Calculated properties

Task: estimate the RPBE//rev-vdW-DF2 result for the reaction cyclo[CH2CH2CH2CH2CH]* → cyclo[CH2CH2CH2CHCH]* + H* on Ru(0001) (remark: not checked against measurements).
Answer: ΔE of reaction with adsorbates at infinite separation -0.55 eV

Task: estimate the RPBE ΔSCF on r²SCAN+rVV10 geometries result for an N atom (in C6H16NSi; bonded to 2 C and Si) of reacted SiH3(NiPr2) (split into C6H16NSi (on Mo) and H (on Mo)) on pristine molybdenum (110) substrate (adsorbed at an areal density of 0.89/nm²) (remark: its lab check passed, but had no case like this; other products may be lower).
Answer: N 1s BE (vs. E<sub>F</sub>, one-point calibration to experiment) 398.00 eV